Computed values

According to r2SCAN, ZnGaON [Pca2$_{1}$, orthorhombic] (remark: signs depend on the cell's orientation) has a Pockels coefficient r$_{33}$ of 1.11 pm/V, a Pockels coefficient r$_{13}$ of -0.87 pm/V, a Pockels coefficient r$_{23}$ of -0.76 pm/V, a Pockels coefficient r$_{51}$ of -0.53 pm/V and a Pockels coefficient r$_{42}$ of -0.38 pm/V.

According to r2SCAN+U, Mg$_{3}$FeO$_{4}$ [P2$_{1}$/m, monoclinic] has a √⟨u²⟩ per Cartesian component for Mg at 298 K of 0.065 Å, a √⟨u²⟩ per Cartesian component for Fe at 298 K of 0.068 Å and a √⟨u²⟩ per Cartesian component for O at 298 K of 0.067 Å.

According to r2SCAN, Cu$_{2}$ZrSeS$_{2}$ [C2/m, monoclinic] has an ω$_{LO}$,max of 373 cm-1.

According to r2SCAN+rVV10, WMoSe$_{4}$ [P$\bar{6}$m2, hexagonal] (at 300 K) has a median group velocity of heat-carrying phonons along the direction of highest thermal conductivity of 2.3 km s⁻¹ and a median lifetime of heat-carrying phonons along the direction of highest thermal conductivity of 43 ps.

At the r2SCAN level, Nd2WO6 [P212121] (at 600 K) shows a lattice contribution to the thermal conductivity parallel to a of 1.8 W m-1 K-1, a κ$_{L}$,b of 1.8 W m-1 K-1 and a lattice part of the thermal conductivity along c of 1.8 W m-1 K-1.

According to r2SCAN + SOC, electrons as charge carriers in KAuSe [Cmcm, orthorhombic] has a (PF/τ)_max (300 K) of 8.3 ×10¹⁰ W/(m K² s), a (PF/τ)_max (600 K) of 32 ×10¹⁰ W/(m K² s) and a (PF/τ)_max (900 K) of 62 ×10¹⁰ W/(m K² s).

At the r2SCAN level, Cs2TiGe3O9 [P63/m] shows a √⟨u²⟩ per Cartesian component for Cs at 298 K of 0.116 Å, a √⟨u²⟩ per Cartesian component for Ti at 298 K of 0.072 Å, a √⟨u²⟩ per Cartesian component for Ge at 298 K of 0.072 Å and a √⟨u²⟩ per Cartesian component for O at 298 K of 0.110 Å.

According to r2SCAN, BaAg$_{2}$SiS$_{4}$ [I222, orthorhombic] has a shortest Si–S distance of 2.13 Å, a shortest Ag–S distance of 2.50 Å and a shortest Ba–S distance of 3.29 Å.